DFT results

| Crystal | Space group | System | Theory | Result |
|---|---|---|---|---|
| Co4TiAl3 | Im-3m | - | GGA-PBE | energy of formation -0.57 eV per atom |
| NaMnO2 | P-1 | -1.2% biaxial strain in the (001) plane | PET-OMat-S (machine-learned potential) | energy relative to the unstrained cell 2.574 meV/atom; mean in-plane stress, positive in tension -3.115 GPa |
| tetragonal PbLi2GeS4 | #82 | using the Li2PbGeSe4 cell parameters | revPBE | calculated smallest direct gap 1.942 eV |
| trigonal SbBP2 | #164 | using the AlBP2 cell parameters | DFT-LDA | calculated band gap 0.00 eV |